## Mn3IrGe (space group P213)
r²SCAN results
formation energy E_f of the most favorable swap defect between two different elements: 0.63 eV

## spinel GeNi2O4
r2SCAN+U results
formation energy E_f of the most favorable swap defect between two different elements: 2.69 eV

## monoclinic Ca2Cd2P3 (space group C2/m), elements: metals
r²SCAN results
formation energy E_f of the most favorable swap defect between two different elements: 1.61 eV

## tetragonal O4SmV (space group I4_1/amd)
HSE06 results
formation energy E_f of the most favorable swap defect between two different elements: 6.69 eV

## tetragonal GaNi6Si (space group P4/mmm)
r²SCAN results
formation energy E_f of the most favorable swap defect between two different elements: 0.12 eV

## monoclinic AlGa3Y3 (space group C2/m)
r²SCAN results
formation energy E_f of the most favorable swap defect between two different elements: 0.17 eV

## monoclinic NiTe4Zr2 (space group Cm)
r2SCAN+rVV10 results
formation energy E_f of the most favorable swap defect between two different elements: 2.83 eV

## tetragonal Ge3La2Ni4Zn (space group P-4m2)
r²SCAN results
formation energy E_f of the most favorable swap defect between two different elements: 0.38 eV

## Ta3Al (space group Pm-3n), elements: metals
r²SCAN results
formation energy E_f of the most favorable swap defect between two different elements: -0.27 eV

## trigonal Ga2Mn2Si (space group P-3m1)
r²SCAN results
formation energy E_f of the most favorable swap defect between two different elements: 0.17 eV

## MgZn4Te5 (space group I-4), elements: metals
r2SCAN+rVV10 results
formation energy E_f of the most favorable swap defect between two different elements: 0.02 eV

## AgHg2GaTe4 (space group I-42m)
r²SCAN results
formation energy E_f of the most favorable swap defect between two different elements: 0.14 eV

## Al4SiC4 (space group P63mc)
r²SCAN results
formation energy E_f of the most favorable swap defect between two different elements: -0.82 eV

## rhombohedral IrMn3Ta2 (space group R-3m)
r²SCAN results
formation energy E_f of the most favorable swap defect between two different elements: 0.51 eV

## tetragonal ThZn11 (space group I4_1/amd)
r²SCAN results
remark: another defect is cheaper
formation energy E_f of the most favorable swap defect between two different elements: 3.66 eV

## MnBe2 (space group P63/mmc)
r²SCAN results
formation energy E_f of the most favorable swap defect between two different elements: 2.31 eV

## Mn3Ir5 (space group Cmmm)
r²SCAN results
formation energy E_f of the most favorable swap defect between two different elements: -0.07 eV

## Mn2TiO4 (space group P4322)
r2SCAN+U results
formation energy E_f of the most favorable swap defect between two different elements: 0.63 eV

## A15 SbTi3
r²SCAN results
formation energy E_f of the most favorable swap defect between two different elements: 1.89 eV

## cubic AgMgSb (space group F-43m)
r²SCAN results
formation energy E_f of the most favorable swap defect between two different elements: 0.97 eV

## tetragonal WSi2 (space group I4/mmm)
r²SCAN results
formation energy E_f of the most favorable swap defect between two different elements: 6.08 eV

## CdTe2 (space group Pa-3), elements: metals
r2SCAN+rVV10 results
formation energy E_f of the most favorable swap defect between two different elements: 2.57 eV

## pyroxmangite (MnO3Si) (space group P-1)
r2SCAN+U results
formation energy E_f of the most favorable swap defect between two different elements: 1.18 eV

## antiperovskite Sc3InN (space group Pm-3m)
r²SCAN results
formation energy E_f of the most favorable swap defect between two different elements: 5.57 eV